First-principles data

crystal & space group & case & functional & remark & result & observed \\
\hline
rhombohedral Al$_5$P$_3$As$_2$ & R3m, rhombohedral & - & revPBE+D3(BJ) & - & calculated largest energy gap near the Fermi level 1.419 eV; calculated energy gap between occupied and unoccupied states 1.419 eV & - \\
B2Al3P4As & R3m & neutral B-on-Al antisite (site 3 of 3), 40-atom cell & DFT (PBEsol) & - & calculated energy gap between occupied and unoccupied states 0.000 eV & - \\
rhombohedral Al$_2$AsSb & R3m, rhombohedral & neutral antisite Sb on the Al sublattice (next to 3 As and 1 Sb), 28 atoms per supercell, pure elements as reference & SCAN & doubtful: it includes the strain energy of another functional's geometry & ΔE$_f$ 1.79 eV & - \\
orthorhombic TiNbSi$_4$ & Amm2, orthorhombic & neutral antisite Nb on the Ti sublattice, supercell size: 30 atoms & DFT (PBE) & - & near-Fermi-level density of states (DOS, window half-width ≈ 0.4 eV) 0.417 states/eV per atom & - \\
tetragonal SrWO$_4$ & I4$_1$/amd, tetragonal & vanadium at the W position, 25% V doping & r2SCANh & - & calculated largest energy gap near the Fermi level 3.926 eV; calculated energy gap between occupied and unoccupied states 0.967 eV; total spin magnetic moment of the cell 1 Bohr magnetons; maximum spin magnetic moment on a single atom 0.257 Bohr magnetons & - \\
tetragonal TiRhCu$_2$Al$_8$ & P422, tetragonal & neutral interstitial O atom, 24 atoms per supercell, pure elements as reference & MACE-MPA-0 (machine-learned potential) & - & ΔE$_f$ -4.19 eV & - \\
corundum-type Ga$_2$O$_3$ & - & - & DFT (r2SCAN) & - & Γ-point frequency of the computational cell's topmost phonon branch 699.7 cm⁻¹ & - \\
monoclinic Cu$_2$GeSe$_3$ & Cm, monoclinic & Sb at the Ge position, site fraction 1/5 & DFT (PBEsol) & - & near-Fermi-level density of states (DOS, window half-width ≈ 0.4 eV) 0.228 states/eV per atom & - \\
tetragonal BaScO$_2$F & P4/mmm, tetragonal & - & SevenNet-l3i5 (machine-learned potential) & - & compression modulus 114 GPa & - \\
orthorhombic Sc$_3$Al$_2$N$_5$ & Immm, orthorhombic & (010) surface, 4.4 Å thick film & DFT (PBEsol) & - & E$_{surf}$ 1.19 J/m2 & - \\
trigonal ZrTiS$_2$Se$_2$ & P$\bar{3}$m1, trigonal & - & DFT (LDA) & - & near-Fermi-level density of states (DOS, window half-width ≈ 0.4 eV) 0.221 states/eV per atom; G$_{Hill}$ 35.34 GPa; E$_{VRH}$ 85.65 GPa; single-crystal elastic constant C11 137.5 GPa; single-crystal elastic constant C12 30.29 GPa; single-crystal elastic constant C13 16.81 GPa & - \\
rock-salt AgCl & Fm-3m & (001) surface, 5.6 Å film & PBE0@PBE & - & calculated bandgap 3.63 eV & bulk AgCl (rock salt, Fm-3m): band gap 3.25 eV (indirect) \\
orthorhombic SnSiO$_4$ & Cmmm, orthorhombic & (010) surface, 9.7 Å thick film & DFT (PBEsol) & - & ionization energy 7.02 eV & - \\
wurtzite AlAs & P6$_3$mc, hexagonal & neutral Al monovacancy, supercell size: 36 atoms & DFT (r2SCAN) & - & mean outward relaxation of the nearest neighbours around the defect -0.045 Å; maximum host-atom displacement 0.070 Å & - \\
monoclinic InSb$_3$Se$_3$Te$_3$ & Cm, monoclinic & freestanding sheet, number of layers: 2 & PBE+D3(BJ) & doubtful & ionization energy 5.32 eV & - \\
monoclinic CoIrPdNi$_5$Si$_8$ & Pm, monoclinic & - & DFT (PBEsol) & - & near-Fermi-level density of states (DOS, window half-width ≈ 0.4 eV) 0.284 states/eV per atom; mixing energy relative to CoPd$_2$Ni$_5$Si$_8$ and CoIr$_2$Ni$_5$Si$_8$ in the Pm structure -2.717 meV/atom & - \\
trigonal Ag$_8$O$_3$F & P$\bar{3}$m1, trigonal & - & BLYP & - & near-Fermi-level density of states (DOS, window half-width ≈ 0.4 eV) 0.459 states/eV per atom; mixing energy relative to Ag$_2$F and Ag$_2$O in the P$\bar{3}$m1 structure -6.892 meV/atom & - \\
CoP3 & Im-3 & - & DFT (r2SCAN) & doubtful & near-Fermi-level density of states (DOS, window half-width ≈ 0.4 eV) 0.033 states/eV per atom & - \\
CoNi2 & P-3m1 & - & DFT (LDA) & - & magnetic moment per atom 0.93 Bohr magnetons per atom & - \\
Cd4SSe3 & Cm & (010) surface, 10.6 Å film & PET-OMAD-S (machine-learned potential) & - & E$_{surf}$ 0.31 J/m2 & - \\
CrSiTe$_3$ & - & neutral antisite Si on the Cr sublattice in a sheet, supercell size: 30 atoms & DFT (PBE) & - & vacuum work function 4.55 eV & - \\
orthorhombic Ga$_2$AlInAs$_3$Sb & Pmm2, orthorhombic & - & GFN1-xTB (tight binding) & - & Γ-point frequency of the computational cell's topmost phonon branch 358.5 cm⁻¹ & - \\
Heusler TiRu$_2$Al & - & (110) surface, 17.0 Å thick film & DFT (LDA) & - & near-Fermi-level density of states (DOS, window half-width ≈ 0.2 eV) 0.754 states/eV per atom & - \\
NbS$_2$ & - & freestanding sheet & hybrid DFT (HSE06) & doubtful: this k-mesh is coarse for a metal & vacuum work function 5.15 eV & - \\